Simulation summary

We ran r2SCAN on ordered Ge0.25Si0.75 (space group No. 115) ((100)-plane biaxial strain: +2.4%) and found that its volume per atom is 22 Å3/atom.

When In3P2As (space group I-4m2) (-1.6% biaxial strain in the (100) plane) is calculated with PET-OMat-S (machine-learned potential), the volume per atom is 27 Å3/atom.